Calculated properties

SnO₂ [#180] was studied in HSE06@PBE, where its calculated smallest direct gap equals 3.530 eV. In the lab, SnO2 (rutile, P42/mnm) shows a band gap of 3.6 eV (single crystal). Within GW (G₀W₀@PBE), Sc2InN3 [P-3m1] is found to have a calculated smallest direct gap of 3.092 eV. Within PBE, Al₃PAs₂ [#44] (ε_[100] = +1%, uniaxial) is found to have a calculated smallest direct gap of 1.652 eV. Within HSE06@PBE, Li₂O [#225] (under biaxial strain of +2% in the (111) plane, other dimensions fixed) is found to have a calculated smallest direct gap of 6.843 eV. InAl2Sb3 [P3m1] (+1.5% uniaxial strain along [1-100], other dimensions held) was studied in LAK, where its calculated smallest direct gap equals 0.986 eV. Within LDA, Be₄Se₃S [#215] (biaxial ε_∥ = -2%, (111) plane) is found to have a calculated smallest direct gap of 2.424 eV. InGaS2 [P63mc] (on the lattice of InGaSe2) was studied in r2SCAN+rVV10, where its calculated smallest direct gap equals 0.974 eV. Within HSE06, a sheet of Mo₄S₆TeSe (biaxial strain ε_∥ = +3%) is found to have a calculated smallest direct gap of 1.804 eV. Within PBEsol, Al₃Sc₂YN₆ [#5] is found to have a calculated smallest direct gap of 1.619 eV. Within HSE06@PBE, Zn₃CaO₄ [#156] is found to have a calculated smallest direct gap of 2.275 eV. MgZnIn4O8 [F-43m] was studied in PBE0@PBE, where its calculated smallest direct gap equals 3.878 eV. Within WC, Na₂GeO₃ [#36] (under biaxial strain of +3% in the (001) plane, other dimensions fixed) is found to have a calculated smallest direct gap of 3.257 eV.